Computed values

Si(001)–SiO2 interface subjected to a biaxial compression of 1.5%, O atom (bonded to 2 Si at 1.61 to 1.68 Å with an angle of 131°; 3.1 Å from the defect's centre; 1.5 Å into the amorphous SiO2 from the interface) at a Si dangling bond (backed by three Si, a centre of the Pb family) (charge -1; 0.7 Å into the Si from the interface) in a stack | PBEsol ΔSCF on HSE06 geometries (remark: atoms' shifts narrowly missed their lab check; one small model of the interface) | core-level O 1s binding-energy shift (relative to the same atom without the defect) -0.59 eV | initial-state part of the O 1s shift (relative to the same atom without the defect) -0.54 eV | final-state (screening) part of the O 1s shift (relative to the same atom without the defect) -0.05 eV
HZO (Pc), Cu-on-Hf substitution, polar orthorhombic phase, Hf and Zr in alternate (001) planes, charge -2, spin 1/2, about C1 symmetry, nucleus: Cu with 5 O at 1.99 to 2.21 Å, part of the defect and with the most spin | HSE06 (remark: transition-metal guests' couplings missed their lab check; the orbital term is left out, and may be large) | axial ⁶³Cu hyperfine coupling b (A∥ = a + 2b) -297 MHz
SiF2I(ads) → SiF2(ads) + I(ads) on Si-terminated tetragonal WSi2(112) | rev-vdW-DF2 (remark: the saddle has no imaginary mode on a rigid slab; the surface itself rearranges) | Si-I distance in the transition state (breaking bond) 3.08 Å | net Bader charge on the adsorbate in the transition state -0.47 e | zero-point correction to the forward barrier -0.02 eV
polar orthorhombic (Pca21) ZrO2, (101) film at 0% biaxial strain | r2SCAN+rVV10 | volume per cation site 33.89 Å³ | mean polar displacement of the anions from their fluorite sites 0.289 Å | mean in-plane stress (positive if tensile) 0.0 GPa
(2×1) phase of H-covered Si(001), band of the scissor of SiH2 bonded to two Si (2 modes per cell) at the reacting site before the step H* + H* → H2(g) (with both atoms from the first of two neighbouring top atoms that aren't dimerised (SiH-H and SiH-H); each site atom also has an outer H), A_cell = 2.4 nm² | r2SCAN+rVV10 (remark: not checked against measurements; this method's intensities are noisy on Si and Ge, and weak ones by twofold or more) | infrared intensity (per cell, field normal to the surface) 25 km/mol
a-SiO2 with a surface OH coverage of 4.1 per nm², reaction O-H* + Mo(cht)(CO)3 → O-Mo(CO)3(cht·H)* (Mo(cht)(CO)3 = tricarbonyl(cycloheptatriene)molybdenum) at a full inhibitor layer of trimethoxy(propyl)silane (bound by Si(nPr)(OMe)3 + H* → SiC5H13O2* + CH4O; 2.8 per nm²), less one molecule per cell,, slab cell with a surface area of 1.45 nm² | optB88-vdW//r2SCAN+rVV10 (remark: not checked against measurements; an unconfirmed saddle; one patch of a glass that a learned potential made; the slab has a lower form) | transition-state energy (relative to the separated reactants) 0.25 eV | activation barrier (from the adsorbed state) 1.48 eV | shift of the transition-state energy by the inhibitor (inhibited less uninhibited surface, each at its best site) 0.51 eV
amorphous-phase InGaZnO4, O atom (neighbours Ga at 1.83 Å (which has 4 O), Ga at 1.92 Å (4 O), Zn at 2.12 Å (5 O)), no defects, quench #2, broadening = 1 eV, energy calibrated to expt. ZnO peak | r2SCAN with half a core hole (remark: not checked against measurements; a learned potential made the glass) | peak cross-section of the O K-edge absorption (1st of 3 peaks) 1.28 Mb | peak cross-section of the O K-edge absorption (2nd of 3 peaks) 1.09 Mb | peak cross-section of the O K-edge absorption (3rd of 3 peaks) 0.43 Mb
substitutional Zn at a site 4.0 Å below the Rh(110) surface | r2SCAN+rVV10 on rescaled rev-vdW-DF2 geometries (remark: the same calculation in rev-vdW-DF2 missed its lab check on pure metals; run without spin, though it may be magnetic) | substitution energy (Zn taken from solid Zn, Rh returned to solid Rh) -0.64 eV | segregation energy (from the like site 5.2 Å deep, negative if this site is favored) -0.02 eV
B at the Mo/TiN coincidence phase boundary, (110) plane of Mo against the N-terminated (111) plane of TiN, solute coverage 1 atom per 0.98 nm², 14:13 coincidence cell, 0.8° rotation, TiN strained 0.2% and -2.7% | RPBE (remark: the same calculation in r2SCAN missed its lab check; an idealized interface, with no sites tried inside the TiN; the fracture surfaces are metastable) | Rice-Wang change in the work of separation per solute atom (negative if embrittling) (solute on the Mo fracture surface) -1.00 eV
gaseous OF2, name: oxygen difluoride | ωB97M-V//ωB97X-D3(BJ) | O 2p share of the orbital emptied by vertical ionization 62 % | F 2p share of the orbital emptied by vertical ionization 38 % | root-mean-square radius of the orbital emptied by vertical ionization 1.1 Å
cubic boron nitride, B vacancy neighboring a C-on-N substitution, most stable geometry for each charge state | r2SCAN (remark: not checked against measurements) | transition level above valence band (-1/-2) 2.21 eV | pressure coefficient of the transition level's height above the valence band (-1/-2) 4 meV/GPa | pressure coefficient of the transition level's depth below the conduction band (-1/-2) -1 meV/GPa
the reaction CHCHCHCHC* + O* → CHCCHCHC* + OH* on W(110) | r2SCAN+rVV10//rev-vdW-DF2 (remark: not checked against measurements) | reaction energy (each species adsorbed separately) 0.40 eV
gaseous Si(vinyl)4, name: tetravinylsilane | ωB97X-D3(BJ) | zero-point energy 4.697 eV
Si-for-Mo substitution in a freestanding 2H-phase MoTe2 monolayer | r2SCAN+rVV10 (remark: such values missed their lab check) | transition level above valence band (0/-1) 0.70 eV | transition level below conduction band (0/-1) 0.48 eV | transition level relative to the vacuum level (0/-1) -4.38 eV | transition level above valence band (-1/-2) 1.37 eV | transition level below conduction band (-1/-2) -0.20 eV | transition level relative to the vacuum level (-1/-2) -3.70 eV
the aqueous conversion of [Zr(NH2O)(OH)(H2O)5]²⁺ (distorted dodecahedral, singlet, ligand bound by 1 O on N and 1 amine N) to [Zr(NH2OH)(OH)2(H2O)3]²⁺ (octahedral, singlet, ligand bound by 1 O on N, protonated at amine N), balanced by liquid water; ligand, in any protonation state: hydroxylamine | PBE0-D3(BJ)/SMD//B3LYP-D4 with no outer waters (remark: not checked against measurements) | standard Gibbs energy change at 25 °C 0.4 kJ/mol
reaction Al(dmap)Cl2* → Al(dmap)Cl* + Cl* on Al/Ni-terminated NiAl(110), dmap: 1-dimethylamino-2-propoxide | optB88-vdW//rev-vdW-DF2 (remark: the same calculation in rev-vdW-DF2 missed its lab check; an adsorbate has partly split; the saddle has no imaginary mode on a rigid slab; the top lies below the separated reactants or products) | activation barrier from the adsorbed reactant 0.06 eV
CH2CHCH2(ads) → CH2CCH2(ads) + H(ads) on the Ru(0001) surface | rev-vdW-DF2 (remark: this method missed its lab check) | activation barrier from the adsorbed reactant 0.40 eV
monoclinic hafnium oxide, C-on-O substitution neighboring a C-on-O substitution, charge 0, on the O site with 4 Hf at 2.14 to 2.25 Å and the O site with 3 Hf at 2.04 to 2.14 Å, atom: C with 1 C at 1.39 Å and 4 Hf at 2.14 to 2.49 Å, part of the defect | HSE06 ΔSCF on r2SCAN geometries (remark: such values missed their lab check) | core-level C 1s binding-energy shift (relative to interstitial C at charge +4) -9.46 eV
interstitial F in amorphous In-Zn oxide (In:Zn = 5:1), at a site where it rests at charge -1 as a fluoride ion, with F bonded to In at 2.14 Å, In at 2.21 Å, Fermi level at the conduction band minimum, against ½F2 | r2SCAN (remark: a learned potential made the glass; not checked against measurements; one site in one model) | formation energy (charge -1) -2.91 eV
pristine Mo(110), reaction Mo(PhEt)2 → C16H19Mo* + H* (by C-H scission; Mo(PhEt)2 = bis(ethylbenzene)molybdenum) at a full inhibitor layer of trimethoxy(propyl)silane (bound by Si(nPr)(OMe)3 → SiC5H13O2* + CH2O* + ½ H2; 2.0 per nm²), slab cell with a surface area of 1.54 nm² | optB88-vdW//r2SCAN+rVV10 (remark: not checked against measurements) | reaction energy (from the separated reactants to the adsorbed products) -0.70 eV
[MnF2(H2O)4]+ in aqueous media, octahedral coordination, spin multiplicity 5 | B3LYP-D4/C-PCM with no outer waters | bond length from Mn to F 1.792 Å | shortest bond length from Mn to water 2.126 Å | longest bond length from Mn to water 2.133 Å
Ni(CO)3(N2) → Ni(CO)3 + N2 (gas phase) | B2GP-PLYP-D3(BJ)//ωB97X-D3(BJ) (remark: not checked against measurements) | bond dissociation energy at 0 K 0.71 eV
a-HfO2 between two TiN(001) contacts, O atom (bonded to 2 Hf at 1.98 to 2.04 Å and 1 Ti at 2.22 Å; 2.2 Å into the amorphous HfO2 from the electrode's outer plane) in a stack | r2SCAN ΔSCF (remark: atoms' shifts narrowly missed their lab check; one small model of the interface; the stack has a lower, rebuilt form; the shift's zero is unsure by a few tenths of an eV) | core-level O 1s binding-energy shift (relative to the mean line 3 to 5.5 Å from the metal in the amorphous HfO2) -0.34 eV
gas-phase dissociative ionization e⁻ + SiH3(OPh) → SiH3⁺ + OPh + 2 e⁻ | ωB97M-V//ωB97X-D3(BJ) (remark: not checked against measurements) | thermochemical threshold energy at 0 K 11.93 eV